Simulation summary

[PBE] LaYOsMg [F-43m]: volume = 23.9 Å³/atom
[PBEsol] Ni3PdGeSi3 [Pm]: mean distance from the Ni site to its 10 nearest neighbours = 2.523 Å